Calculated properties

We ran MACE-MPA-0 (machine-learned potential) on zircon-type ScVO4 (I41/amd) (-3% biaxial strain in the (110) plane) and found that its energy relative to the unstrained cell is 15.45 meV/atom and its mean in-plane stress, positive in tension is -6.908 GPa.
When HfCuIr2Co2Al2 (P-4m2, no. 115) (+3% biaxial strain parallel to (001)) is calculated with PET-OMAD-S (machine-learned potential), the energy relative to the unstrained cell is 15.64 meV/atom and the mean in-plane stress, positive in tension is 6.691 GPa.
We ran GGA-PBEsol on Cd3HgS2Se2 (R3m, no. 160) (+0.8% biaxial strain parallel to (11-20)) and found that its energy relative to the unstrained cell is 0.724 meV/atom and its mean in-plane stress, positive in tension is 0.659 GPa.
We ran MACE-MPA-0 (machine-learned potential) on Cu2CoI4 (Fmm2, no. 42) (+2.25% biaxial strain parallel to (001)) and found that its energy relative to the unstrained cell is 2.090 meV/atom and its mean in-plane stress, positive in tension is 0.466 GPa.
When delta-Al3Ni2 ([1-100], [0001] shear strain component = +1.5%) is calculated with EAM (force field), the energy relative to the unstrained cell is 0.218 meV/atom and the shear stress is 0.292 GPa.
When A15 V3Pt (Pm-3n, no. 223) (under uniaxial strain of -1% in the [111] direction) is calculated with MACE-MPA-0 (machine-learned potential), the energy relative to the unstrained cell is 0.944 meV/atom and the uniaxial stress, positive in tension is -2.173 GPa.
We ran SevenNet-l3i5 (machine-learned potential) on La6FeCoSn2 (I4mm, no. 107) (under uniaxial strain of -2% in the [100] direction) (remark: doubtful) and found that its energy relative to the unstrained cell is 1.347 meV/atom and its uniaxial stress, positive in tension is -0.715 GPa.
We ran MACE-MPA-0 (machine-learned potential) on LiBa4Bi3O12 (Im-3m, no. 229) (under uniaxial strain of +2% in the [111] direction, other dimensions fixed) and found that its energy relative to the unstrained cell is 2.780 meV/atom and its uniaxial stress, positive in tension is 2.717 GPa.
When Ir8Ge (I4/mmm) (+3% biaxial strain in the (110) plane) is calculated with PET-OMat-S (machine-learned potential), the energy relative to the unstrained cell is 20.60 meV/atom and the mean in-plane stress, positive in tension is 7.804 GPa.
We ran MACE-MPA-0 (machine-learned potential) on Sr4CrFeO6 (C2/m, no. 12) (under uniaxial strain of +1.6% in the [001] direction, other dimensions fixed) and found that its energy relative to the unstrained cell is 1.469 meV/atom and its uniaxial stress, positive in tension is 1.839 GPa.
When HgZnSe2 (Cm, no. 8) (under uniaxial strain of +1.5% in the [11-20] direction, other dimensions fixed) is calculated with BEEF-vdW, the energy relative to the unstrained cell is 1.101 meV/atom and the uniaxial stress, positive in tension is 0.955 GPa.
We ran MEAM (force field) on MnCoNi6 (Pmm2) (+1.5% uniaxial strain along [001], other dimensions held) and found that its energy relative to the unstrained cell is 2.362 meV/atom and its uniaxial stress, positive in tension is 4.415 GPa.
When BaNi2Zn3 (Cmcm, no. 63) ([001], [010] shear strain component = +1.12%) is calculated with PET-OMat-S (machine-learned potential), the energy relative to the unstrained cell is 0.301 meV/atom and the shear stress is 0.475 GPa.
When A15 Nb3Al (Pm-3n) (-1.5% uniaxial strain along [001]) is calculated with PET-MAD-S 1.6 (machine-learned potential), the energy relative to the unstrained cell is 1.451 meV/atom and the uniaxial stress, positive in tension is -1.828 GPa.
When chalcopyrite CdSnAs2 (I-42d, no. 122) (-0.75% biaxial strain parallel to (110)) is calculated with GGA-PBEsol, the energy relative to the unstrained cell is 1.095 meV/atom and the mean in-plane stress, positive in tension is -0.757 GPa.
When HfGeN2O (Cc, no. 9) (-1% biaxial strain parallel to (001)) is calculated with PET-MAD-S 1.6+D3(BJ) (machine-learned potential), the energy relative to the unstrained cell is 1.521 meV/atom and the mean in-plane stress, positive in tension is -1.453 GPa.
We ran r²SCAN on MnCu3Zn4 (P4/mmm) (+1.5% biaxial strain in the (100) plane, other dimensions held) (remark: doubtful) and found that its energy relative to the unstrained cell is 4.414 meV/atom and its mean in-plane stress, positive in tension is 3.700 GPa.
When Cu3SbS4 (P-43m, no. 215) ((110)-plane biaxial strain: -3%, cell clamped out of plane) is calculated with SevenNet-l3i5 (machine-learned potential), the energy relative to the unstrained cell is 7.528 meV/atom and the mean in-plane stress, positive in tension is -2.029 GPa.
When Cd2Hg2ZnSe3S2 (Cm, no. 8) (+2% biaxial strain parallel to (100)) is calculated with GGA-PBEsol, the energy relative to the unstrained cell is 4.785 meV/atom and the mean in-plane stress, positive in tension is 1.548 GPa.
When InGaAl5P7 (R3m, no. 160) ((0001)-plane biaxial strain: +2%, cell clamped out of plane) is calculated with PET-OMat-S (machine-learned potential), the energy relative to the unstrained cell is 9.868 meV/atom and the mean in-plane stress, positive in tension is 3.501 GPa.
When ZnIn4P4Se (R3m) (+0.8% biaxial strain in the (0001) plane) is calculated with PET-OMat-S (machine-learned potential), the energy relative to the unstrained cell is 1.192 meV/atom and the mean in-plane stress, positive in tension is 0.937 GPa.
When InBr (Cmcm, no. 63) ((010)-plane biaxial strain: -4.5%, cell clamped out of plane) is calculated with LDA, the energy relative to the unstrained cell is 27.73 meV/atom and the mean in-plane stress, positive in tension is -3.830 GPa.
When MnFe3Co3Pt (P4mm, no. 99) (-2% biaxial strain parallel to (001)) is calculated with LDA (remark: not the ground state; doubtful), the energy relative to the unstrained cell is 12.31 meV/atom and the mean in-plane stress, positive in tension is -9.881 GPa.
We ran PET-MAD-S 1.6 (machine-learned potential) on Mo2S3 (P21/m, no. 11) (+0.75% biaxial strain parallel to (001)) and found that its energy relative to the unstrained cell is 0.870 meV/atom and its mean in-plane stress, positive in tension is 1.094 GPa.
We ran GGA-PBEsol on Rh2O3(II)-type Fe2O3 (-2.25% biaxial strain parallel to (100)) (remark: doubtful) and found that its energy relative to the unstrained cell is 16.77 meV/atom and its mean in-plane stress, positive in tension is -14.74 GPa.
When In5Al3P4Sb4 (R3m, no. 160) (-0.8% biaxial strain parallel to (0001)) is calculated with r²SCAN, the energy relative to the unstrained cell is 1.406 meV/atom and the mean in-plane stress, positive in tension is -1.009 GPa.
We ran EAM (force field) on Ti3Mo4 (I4/mmm, no. 139) ((001)-plane biaxial strain: +1.6%, cell clamped out of plane) and found that its energy relative to the unstrained cell is 11.05 meV/atom and its mean in-plane stress, positive in tension is 6.531 GPa.
We ran r²SCAN on NiGe (P213, no. 198) (under uniaxial strain of -2% in the [111] direction) and found that its energy relative to the unstrained cell is 2.433 meV/atom and its uniaxial stress, positive in tension is -2.784 GPa.
When CrMnPt6 (P4/mmm, no. 123) ((110)-plane biaxial strain: +2%, cell clamped out of plane) is calculated with r²SCAN (remark: doubtful), the energy relative to the unstrained cell is 18.24 meV/atom.
We ran PET-OMat-S (machine-learned potential) on Fe3Cu4 (R3) (+4.5% biaxial strain in the (10-10) plane, other dimensions held) and found that its energy relative to the unstrained cell is 40.91 meV/atom and its mean in-plane stress, positive in tension is 11.15 GPa.
When Mo (Im-3m, no. 229) (under uniaxial strain of -2.4% in the [001] direction) is calculated with spline MEAM (force field), the energy relative to the unstrained cell is 10.69 meV/atom and the uniaxial stress, positive in tension is -9.030 GPa.
We ran GGA-PBEsol on langasite-type La3Ga5SnO14 ((0001)-plane biaxial strain: -3%, cell clamped out of plane) and found that its energy relative to the unstrained cell is 23.76 meV/atom and its mean in-plane stress, positive in tension is -9.892 GPa.